First-principles data

## Fe1 Rh4 Si2 (R-3m, No. 166)
DFT (r2SCAN) results
remark: the magnetic order is undecided
energy of the lowest non-ferromagnetic order relative to the ferromagnetic state: 4 meV per magnetic atom